{"compound": "orthorhombic Y2Zn3Ge4", "space_group": "Cmce, orthorhombic", "method": "DFT (r2SCAN)", "CIE 1976 lightness": 81, "CIE a*": 1, "CIELAB yellow-blue coordinate b*": 1, "C*": 2}
{"compound": "orthorhombic ordered Mg2.5Zn0.5N2", "space_group": "Pmmn, orthorhombic", "method": "DFT (r2SCAN)", "shear modulus G [GPa]": 67.2, "modulus of elasticity in tension [GPa]": 171, "Poisson's coefficient ν": 0.27, "crystallographic density Dx [g/cm^3]": 3.32, "bulk modulus B [GPa]": 122, "universal anisotropy index (5G_V/GR + KV/KR − 6)": 0.88}